Computed values

[ωB97M-V/C-PCM//B3LYP-D4] reaction of CH3C(O)OOH with Si(OH)3(CH3) in water to give CH3COOH and Si(OH)3(OCH3), undissociated molecules at 1 mol/L in pure water, no explicit solvent (remark: checked against only a few measurements): Gibbs free energy of reaction at 25 °C = -330.2 kJ mol⁻¹
[ωB97M-V/C-PCM//B3LYP-D4] formation of [Si(OH)3(OSiH2BH3)]⁻ and CH3COOH from [Si(OH)3(SiH2BH3)]⁻ and CH3C(O)OOH in aqueous solution, undissociated molecules at 1 mol/L in pure water, no explicit solvent (remark: checked against only a few measurements): Gibbs free energy of reaction at 25 °C = -551.9 kJ mol⁻¹
[ωB97M-V/C-PCM//B3LYP-D4] the aqueous reaction NH2OH + Si(OH)(NH2)2(NHSiH3) → Si(OH)(NH2)2(ONH2) + SiH3(NH2), undissociated molecules at 1 mol/L in pure water, no explicit solvent (remark: checked against only a few measurements): Gibbs free energy of reaction at 25 °C = -26.3 kJ mol⁻¹
[ωB97M-V/C-PCM//B3LYP-D4] reaction of H2O2 with SiH(SiH3)3 in water to give H2O and Si(OH)(SiH3)3, undissociated molecules at 1 mol/L in pure water, no explicit solvent (remark: checked against only a few measurements): Gibbs free energy of reaction at 25 °C = -389.2 kJ mol⁻¹
[ωB97M-V/C-PCM//B3LYP-D4] the aqueous reaction CH3C(O)OOH + SnH3(GeH3) → CH3COOH + SnH3(OGeH3), undissociated molecules at 1 mol/L in pure water, no explicit solvent (remark: checked against only a few measurements): Gibbs free energy of reaction at 25 °C = -323.5 kJ mol⁻¹
[PBE0-D3(BJ)/SMD//B3LYP-D4] the aqueous reaction CH3C(O)OOH + SiH2F(SiH3) → CH3COOH + SiH2F(OSiH3), undissociated molecules at 1 mol/L in pure water, no explicit solvent (remark: checked against only a few measurements): Gibbs free energy of reaction at 25 °C = -510.3 kJ mol⁻¹
[LC-ωPBE-D3(BJ)/SMD//B3LYP-D4] aq. reaction forming TiF(OH)3 plus Ti(OH)4 from H2O plus Ti(OH)3(OTiF(OH)2), undissociated molecules at 1 mol/L in pure water, no explicit solvent (remark: checked against only a few measurements): Gibbs free energy of reaction at 25 °C = 8.1 kJ mol⁻¹
[LC-ωPBE-D3(BJ)/SMD//B3LYP-D4] formation of GaFCl(OH)(H2O) and Ga(OH)3(H2O) from HCl and Ga(OH)2(OGaF(OH)(H2O))(H2O) in aqueous solution, undissociated molecules at 1 mol/L in pure water, no explicit solvent (remark: checked against only a few measurements): Gibbs free energy of reaction at 25 °C = -22.0 kJ mol⁻¹
[r2SCAN-D4/SMD//B3LYP-D4] the aqueous reaction HF + SiH(OH)2(GeH3) → SiHF(OH)2 + GeH4, undissociated molecules at 1 mol/L in pure water, no explicit solvent (remark: checked against only a few measurements; the continuum hydrates HF too weakly): Gibbs free energy of reaction at 25 °C = -147.5 kJ mol⁻¹
[ωB97M-V/C-PCM//B3LYP-D4] reaction of HF with SiHBr(SiH3)2 in water to give HBr and SiHF(SiH3)2, undissociated molecules at 1 mol/L in pure water, no explicit solvent (remark: checked against only a few measurements): Gibbs free energy of reaction at 25 °C = -16.4 kJ mol⁻¹
[DLPNO-CCSD(T)/CBS//B3LYP-D4 plus ωB97M-V/SMD solvation] reaction of NH2OH with Ge(OH)2(SiH3)2 in water to give Ge(OH)2(ONH2)(SiH3) and SiH4, undissociated molecules at 1 mol/L in pure water, no explicit solvent (remark: checked against only a few measurements): Gibbs free energy of reaction at 25 °C = -31.6 kJ mol⁻¹
[LC-ωPBE-D3(BJ)/SMD//B3LYP-D4] reaction of NH2OH with Si(OH)(OSiH3)3 in water to give Si(OH)(ONH2)(OSiH3)2 and SiH3(OH), undissociated molecules at 1 mol/L in pure water, no explicit solvent (remark: checked against only a few measurements): Gibbs free energy of reaction at 25 °C = 20.9 kJ mol⁻¹
[LC-ωPBE-D3(BJ)/SMD//B3LYP-D4] the aqueous reaction HF + Si(OH)4 → H2O + SiF(OH)3, undissociated molecules at 1 mol/L in pure water, no explicit solvent (remark: checked against only a few measurements; the continuum hydrates HF too weakly): Gibbs free energy of reaction at 25 °C = -33.0 kJ mol⁻¹
[ωB97M-V/C-PCM//B3LYP-D4] aq. reaction forming P(O)F(OH)2 plus H3PO4 from HF plus P(O)(OH)2(OP(O)(OH)2), undissociated molecules at 1 mol/L in pure water, no explicit solvent (remark: checked against only a few measurements): Gibbs free energy of reaction at 25 °C = -29.7 kJ mol⁻¹
[ωB97M-V/C-PCM//B3LYP-D4] aqueous reaction Si(OH)(NH2)2(N(SiH3)2) + H3PO4 → Si(OH)(NH2)2(OP(O)(OH)2) + SiH3(NHSiH3), undissociated molecules at 1 mol/L in pure water, no explicit solvent (remark: checked against only a few measurements): Gibbs free energy of reaction at 25 °C = -54.7 kJ mol⁻¹
[ωB97M-V/C-PCM//B3LYP-D4] the aqueous reaction HF + SiHF2(OH) → SiF3(OH) + H2, undissociated molecules at 1 mol/L in pure water, no explicit solvent (remark: checked against only a few measurements): Gibbs free energy of reaction at 25 °C = -110.9 kJ mol⁻¹
[DLPNO-CCSD(T)/CBS//B3LYP-D4 plus ωB97M-V/SMD solvation] reaction of Si(OH)(NH2)(SiH3)2 with H2O in water to give Si(OH)2(NH2)(SiH3) and SiH4, undissociated molecules at 1 mol/L in pure water, no explicit solvent (remark: checked against only a few measurements): Gibbs free energy of reaction at 25 °C = -115.7 kJ mol⁻¹
[r2SCAN-D4/SMD//B3LYP-D4] the aqueous reaction HF + InCl2(SbH2)(H2O) → InFCl2(H2O) + SbH3, undissociated molecules at 1 mol/L in pure water, no explicit solvent (remark: checked against only a few measurements; the continuum hydrates HF too weakly): Gibbs free energy of reaction at 25 °C = 30.9 kJ mol⁻¹
[ωB97M-V/SMD//B3LYP-D4] reaction of S(O)2(OH)(OOH) with GeH2(GeH3)2 in water to give H2SO4 and GeH(OH)(GeH3)2, undissociated molecules at 1 mol/L in pure water, no explicit solvent (remark: checked against only a few measurements): Gibbs free energy of reaction at 25 °C = -373.3 kJ mol⁻¹, ΔE_rxn (electronic) = -379.0 kJ mol⁻¹
[ωB97M-V/C-PCM//B3LYP-D4] the aqueous reaction Si(OH)(CH3)2(OSiH3) + HF → SiF(OH)(CH3)2 + SiH3(OH), undissociated molecules at 1 mol/L in pure water, no explicit solvent (remark: checked against only a few measurements): Gibbs free energy of reaction at 25 °C = -32.7 kJ mol⁻¹
[PBE0-D3(BJ)/SMD//B3LYP-D4] the aqueous reaction H2O + SiF3(OH) → HF + SiF2(OH)2, undissociated molecules at 1 mol/L in pure water, no explicit solvent (remark: checked against only a few measurements; the continuum hydrates HF too weakly): Gibbs free energy of reaction at 25 °C = 18.9 kJ mol⁻¹
[PBE0-D3(BJ)/SMD//B3LYP-D4] the aqueous reaction H2O2 + Si(OH)(GeH3)3 → H2O + Si(OH)(GeH3)2(OGeH3), undissociated molecules at 1 mol/L in pure water, no explicit solvent (remark: checked against only a few measurements): Gibbs free energy of reaction at 25 °C = -423.2 kJ mol⁻¹
[ωB97M-V/C-PCM//B3LYP-D4] aqueous reaction HF + H10Si5 (SMILES [SiH2]1[SiH2][SiH2][SiH2][SiH2]1) → SiH2F(SiH2SiH2SiH2SiH3), undissociated molecules at 1 mol/L in pure water, no explicit solvent (remark: checked against only a few measurements): Gibbs free energy of reaction at 25 °C = -85.3 kJ mol⁻¹
[LC-ωPBE-D3(BJ)/SMD//B3LYP-D4] reaction of H2O2 with SiH2(GeH3)2 in water to give H2O and SiH(OH)(GeH3)2, undissociated molecules at 1 mol/L in pure water, no explicit solvent (remark: checked against only a few measurements): Gibbs free energy of reaction at 25 °C = -402.0 kJ mol⁻¹
[r2SCAN-D4/SMD//B3LYP-D4] the aqueous reaction NH2OH + Sn(OH)3(OSn(OH)3) → Sn(OH)3(ONH2) + Sn(OH)4, undissociated molecules at 1 mol/L in pure water, no explicit solvent (remark: checked against only a few measurements): Gibbs free energy of reaction at 25 °C = 5.3 kJ mol⁻¹
[ωB97M-V/C-PCM//B3LYP-D4] formation of [SiH3(BH3)]⁻ and SiH2F(OH) from [SiH2(BH3)(SiH2OH)]⁻ and HF in aqueous solution, undissociated molecules at 1 mol/L in pure water, no explicit solvent (remark: ωB97M-V favors borates' fluorination far too much, to judge by measurements; continuum solvation is poor at so high a charge): Gibbs free energy of reaction at 25 °C = -149.6 kJ mol⁻¹
[r2SCAN-D4/SMD//B3LYP-D4] reaction of Si(CH3)4 with H2O in water to give CH4 and Si(OH)(CH3)3, undissociated molecules at 1 mol/L in pure water, no explicit solvent (remark: checked against only a few measurements): Gibbs free energy of reaction at 25 °C = -103.6 kJ mol⁻¹
[r2SCAN-D4/SMD//B3LYP-D4] reaction of SiF(GeH3)3 with H2O2 in water to give SiF(GeH3)2(OGeH3) and H2O, undissociated molecules at 1 mol/L in pure water, no explicit solvent (remark: checked against only a few measurements): Gibbs free energy of reaction at 25 °C = -438.0 kJ mol⁻¹
[LC-ωPBE-D3(BJ)/SMD//B3LYP-D4] reaction of CH3C(O)OOH with GeH4 in water to give CH3COOH and GeH3(OH), undissociated molecules at 1 mol/L in pure water, no explicit solvent (remark: checked against only a few measurements): Gibbs free energy of reaction at 25 °C = -361.1 kJ mol⁻¹
[r2SCAN-D4/SMD//B3LYP-D4] conversion of P(O)(OH)2(OP(O)(OH)2) and H2O into 2 H3PO4 in water, undissociated molecules at 1 mol/L in pure water, no explicit solvent (remark: checked against only a few measurements): Gibbs free energy of reaction at 25 °C = -27.0 kJ mol⁻¹
[PBE0-D3(BJ)/SMD//B3LYP-D4] aq. reaction forming Si(OH)4 plus HfCl(OH)3 from HCl plus Si(OH)3(OHf(OH)3), undissociated molecules at 1 mol/L in pure water, no explicit solvent (remark: checked against only a few measurements): Gibbs free energy of reaction at 25 °C = -30.5 kJ mol⁻¹
[r2SCAN-D4/SMD//B3LYP-D4] reaction of H2O with SiH3Br in water to give HBr and SiH3(OH), undissociated molecules at 1 mol/L in pure water, no explicit solvent (remark: checked against only a few measurements): Gibbs free energy of reaction at 25 °C = 4.6 kJ mol⁻¹